added oxygen atom in amorphous W₆₄B₂₀N₁₆, averaged over structural models, ZPE neglected | PBEsol on rescaled r2SCAN geometries (remark: not checked against measurements; a most stable site has a host atom moved to another place, and a lower one may have been missed; a learned potential made the glass) | energy of solution per solute atom at the most favorable site with respect to gas-phase triplet O₂: -2.69 eV
added chlorine atom in amorphous Ta₄N₅, in one cell, at the most stable site, with nearby atoms Ta 2.48, Ta 2.54, Ta 2.59, Ta 2.64, Ta 2.67, N 2.76, N 2.81 Å away, without zero-point energy | PBEsol on rescaled r2SCAN geometries (remark: not checked against measurements; a most stable site has a host atom moved to another place, and a lower one may have been missed; a learned potential made the glass) | solution energy per atom at the most stable site relative to Cl₂ gas: -1.12 eV
an extra S atom in amorphous Ti35Si22N43, in one cell, at the most stable site, with nearby atoms Ti 2.42, Ti 2.45, Ti 2.49, Ti 2.59 Å away, without zero-point energy | RPBE on rescaled r2SCAN geometries (remark: not checked against measurements; a site's energy may be too low, if the glass itself settled; a most stable site has a host atom moved to another place, and a lower one may have been missed; a learned potential made the glass) | energy of solution per solute atom at the most favorable site with respect to gas-phase triplet S₂: -1.10 eV
added bromine atom in amorphous Ti₃₅Si₂₂N₄₃, in one cell, at the most stable site, with nearby atoms Ti 2.57, Ti 2.61, Ti 2.70, Ti 2.73, N 2.76, Ti 2.87, N 2.92 Å away, without zero-point energy | r2SCAN (remark: not checked against measurements; the glass itself settled at a site, which makes this unsure; a most stable site has a host atom moved to another place, and a lower one may have been missed; a learned potential made the glass) | solution energy per atom at the most stable site relative to Br₂ gas: -0.38 eV
added hydrogen atom in amorphous Ti₄₇N₃₃O₂₀, one cell, most stable site, distances to neighboring Ti atoms 1.80, 1.82 and 1.93 Å, without ZPE correction | PBEsol on rescaled r2SCAN geometries (remark: not checked against measurements; a learned potential made the glass) | solution energy per atom at the most stable site relative to H₂ gas: -0.52 eV
added boron atom in amorphous Ti₃₅Al₁₅N₅₀, averaged over structural models, ZPE neglected | RPBE on rescaled r2SCAN geometries (remark: not checked against measurements; the glass itself settled at a site, which makes this unsure; a most stable site has a host atom moved to another place, and a lower one may have been missed; a site's energy may be too low, if the glass itself settled; a cell of the glass isn't fully settled; a learned potential made the glass) | solution energy per atom at the lowest-energy site, referenced to α-rhombohedral B: -0.46 eV
added chlorine atom in amorphous TiN, averaged over structural models, ZPE neglected | RPBE on rescaled r2SCAN geometries (remark: not checked against measurements; the glass itself settled at a site, which makes this unsure; a most stable site has a host atom moved to another place, and a lower one may have been missed; a site's energy may be too low, if the glass itself settled; a learned potential made the glass) | solution energy per atom at the most stable site relative to Cl₂ gas: -1.23 eV
added nitrogen atom in amorphous W₂C, one supercell, lowest-energy site, W at 1.99, 2.00, 2.01, 2.15 and 2.22 Å, without ZPE | PBEsol on rescaled r2SCAN geometries (remark: not checked against measurements; a most stable site has a host atom moved to another place, and a lower one may have been missed; a learned potential made the glass) | solution energy per atom at the most stable site relative to N₂ gas: -0.93 eV